Calculated properties

## ordered Sn0.25Ge0.625Si0.125 (No. 156)
GGA-PBEsol results
volume: 25.3 Å³/atom

## arsenic pentaselenide (As2Se5) (No. 43)
HSE results
calculated smallest direct gap: 2.765 eV

## Fe6La3SiGe2 (No. 12)
r²SCAN results
mean distance from Si to its 6 nearest neighbours: 2.394 Å
mean distance from Ge to its 6 nearest neighbours: 2.445 Å

## Pt3Ba (No. 166), -3% uniaxial strain along [11-20]
GGA-PBEsol results
volume: 23.6 Å³/atom